Computed values

When InGa (space group Cmmm, #65) is calculated with RPA@r2SCAN, the mixing enthalpy (reference states: In and Ga, both in space group I4/mmm) is 40.11 meV/atom.
We ran r2SCAN meta-GGA on In5Ga3 (space group Fmmm, #69) (remark: doubtful: the cell and its end members may not have kept one structure) and found that its mixing enthalpy (reference states: In and Ga, both in space group I4/mmm) is 40.80 meV/atom.